SnGeSi(001) surface (C2/m), H-terminated 10.6 Å slab by HSE06 → VBM depth below vacuum 5.03 eV
PbBr2 (R-3m), nanosheet, 2L by rVV10 → VBM depth below vacuum 7.01 eV